Calculated properties

Calculations on the reaction Ru(dmbd)(CO)3 → C9H9O3Ru* + H* (by C-H scission; Ru(dmbd)(CO)3 = tricarbonyl(2,3-dimethylbutadiene)ruthenium) at a full inhibitor layer of acetic acid (bound by AcOH → C2H3O2* + ½ H2; 7.6 per nm²), less one molecule per cell, on bare (0001) face of ruthenium (supercell area 1.57 nm², p_gas = 10 Pa) with transition-state theory on optB88-vdW//r²SCAN+rVV10 (remark: not checked against measurements; with estimated vibrations) yield an Ea(from adsorbed state, 250 °C) in the Arrhenius rate law of 2.12 eV, a log10 of the rate constant from the adsorbed state in s⁻¹ at 250 °C of -8.7 and a base-10 logarithm of the reactive sticking coefficient, 250 °C of -22.1.
Calculations on the reaction O-H* + AlMe2(OiPr) → O-AlMe2* + iPrOH (AlMe2(OiPr) = isopropoxodimethylaluminium) at a full inhibitor layer of acetylacetone (enol) (bound by Hacac + OH* → C5H7O2* + H2O; 3.6 per nm²), less one molecule per cell, on amorphous Al₂O₃ with 7.2×10¹⁴ OH/cm² (supercell area 1.11 nm², p_gas = 10 Pa) with transition-state theory on ωB97M-V//r²SCAN+rVV10 (remark: not checked against measurements; from a constrained structure, not a true saddle; one patch of a glass that a learned potential made; the slab has a lower form; with estimated vibrations) yield an Ea(from adsorbed state, 250 °C) in the Arrhenius rate law of 0.49 eV, a log10 of the rate constant from the adsorbed state in s⁻¹ at 250 °C of 9.2 and a base-10 logarithm of the reactive sticking coefficient, 250 °C of 0.0.
With transition-state theory on rev-vdW-DF2//r²SCAN+rVV10, we obtain for the reaction AlEt3 → C6H14Al* + H* (by C-H scission; AlEt3 = triethylaluminium) at a full inhibitor layer of butanethiol (bound by BuSH → C4H9S* + ½ H2; 5.9 per nm²), less one molecule per cell, on bare (110) face of molybdenum (supercell area 1.54 nm², p_gas = 10 Pa) (remark: not checked against measurements; an unconfirmed saddle; the inhibitors move aside, over an unknown barrier; the top may be a constrained point on the way into the layer; with estimated vibrations) an Ea(from adsorbed state, 250 °C) in the Arrhenius rate law of 1.67 eV, a log10 of the rate constant from the adsorbed state in s⁻¹ at 250 °C of -5.5, a log10(k_rev/s⁻¹) at 250 °C of 8.0 and a base-10 logarithm of the reactive sticking coefficient, 250 °C of -19.0.
With transition-state theory on optB88-vdW//r²SCAN+rVV10, we obtain for the reaction [C4H11N]* + MoO2Cl2 → [C4H11N]·MoO2Cl2 at a full inhibitor layer of butylamine (bound by BuNH2 → C4H11N*; 1.7 per nm²) on a-Si₃N₄ with 4.3 NH₂/nm² and 4.3 NH/nm² (supercell area 1.16 nm², p_gas = 10 Pa) (remark: not checked against measurements; an unconfirmed saddle; its edge-sharing tetrahedra may be unusually reactive; one patch of a glass that a learned potential made; the slab has a lower form; with estimated vibrations) an Ea(from adsorbed state, 400 °C) in the Arrhenius rate law of 0.76 eV, a log10 of the rate constant from the adsorbed state in s⁻¹ at 400 °C of 7.5, a log10(k_rev/s⁻¹) at 400 °C of 9.5 and a base-10 logarithm of the reactive sticking coefficient, 400 °C of 0.0.
Calculations on the reaction SiMe3(NEt2) → C7H18NSi* + H* (by C-H scission; SiMe3(NEt2) = (diethylamino)trimethylsilane) on bare (110) face of tungsten (supercell area 1.13 nm², p_gas = 10 Pa) with transition-state theory on optB88-vdW//r²SCAN+rVV10 (remark: r2SCAN+rVV10 missed its lab check on sticking probabilities) yield an Ea(from adsorbed state, 250 °C) in the Arrhenius rate law of 0.41 eV, a log10 of the rate constant from the adsorbed state in s⁻¹ at 250 °C of 7.8, a log10(k_rev/s⁻¹) at 250 °C of 0.6 and a base-10 logarithm of the reactive sticking coefficient, 250 °C of -2.2.
With transition-state theory on rev-vdW-DF2//r²SCAN+rVV10, we obtain for the reaction O-H* + Ru(tmm)(CO)3 → O-Ru(CO)3(tmm·H)* (Ru(tmm)(CO)3 = tricarbonyl(trimethylenemethane)ruthenium) at a full inhibitor layer of HCOOH (bound by HCOOH + OH* → CHO2* + H2O; 4.1 per nm²), less one molecule per cell, on amorphous SiO2 with 4.1 OH per nm² (1.45 nm² cell, gas at 10 Pa) (remark: not checked against measurements; one patch of a glass that a learned potential made; the slab has a lower form; with estimated vibrations) an Ea(from adsorbed state, 250 °C) in the Arrhenius rate law of 1.17 eV, a log10 of the rate constant from the adsorbed state in s⁻¹ at 250 °C of 0.6, a log10(k_rev/s⁻¹) at 250 °C of 6.5 and a log10 of the site-normalized forward reaction rate in s⁻¹ at 250 °C, treating the reaction as irreversible of -9.4.
With transition-state theory on ωB97M-V//r²SCAN+rVV10, we obtain for the reaction C6H11O* + H2O → C6H12O + OH* at a full inhibitor layer of 3-hexyne (bound by hexyne + H* → C6H11*; 2.5 per nm²) on amorphous HfO₂ with 6.7×10¹⁴ OH/cm² (supercell area 1.19 nm², p_gas = 10 Pa) (remark: r2SCAN+rVV10 missed its lab check on layers' densities and losses; one patch of a glass that a learned potential made) an Ea(from adsorbed state, 250 °C) in the Arrhenius rate law of 0.87 eV, a log10 of the rate constant from the adsorbed state in s⁻¹ at 250 °C of 4.4, a log10(k_rev/s⁻¹) at 250 °C of 12.1, a kB T² d ln k_des/dT for the gaseous product at 250 °C of 0.69 eV, a log10 of the desorption rate constant of the gaseous product in s⁻¹ at 250 °C of 11.7 and a base-10 logarithm of the reactive sticking coefficient, 250 °C of -3.9.
With transition-state theory on r²SCAN+rVV10, we obtain for the reaction [C4H10O3P]* + Ru(chd)(CO)3 → [C4H10O3P]Ru(chd)(CO)2* + CO (Ru(chd)(CO)3 = tricarbonyl(1,3-cyclohexadiene)ruthenium) at a full inhibitor layer of butylphosphonic acid (bound by BuPO3H2 → PC4H10O3* + ½ H2; 5.6 per nm²) on clean (100)-oriented TiN surface (supercell area 1.78 nm², p_gas = 10 Pa) (remark: not checked against measurements; from a constrained structure, not a true saddle; its electronic state is in doubt; with estimated vibrations) an Ea(from adsorbed state, 250 °C) in the Arrhenius rate law of 7.98 eV, a lg(A/s⁻¹) for the forward reaction of the adsorbed reactant, T = 250 °C of 11.3 and a log10 of the rate constant from the adsorbed state in s⁻¹ at 250 °C of -65.6.